DFT results

According to r²SCAN ΔSCF on r²SCAN+rVV10 geometries, a surface Ir atom (bonded to 9 Ir, and to Ti of the adsorbate; level with the adsorbate-free surface's top heavy atom) beside intact adsorbed Ti(OMe)4 on bare Ir(111) (coverage 0.98 per nm²) (remark: its lab check passed, but had no case like this) has a core-level Ir 4f7/2 binding energy (from the Fermi level, calibrated to one measured line) of 60.41 eV, a core-level Ir 4f7/2 binding-energy shift (relative to the substrate's own line) of -0.39 eV, an initial-state part of the Ir 4f7/2 shift (relative to the substrate's own line) of -0.57 eV and a final-state (screening) part of the Ir 4f7/2 shift (relative to the substrate's own line) of 0.18 eV.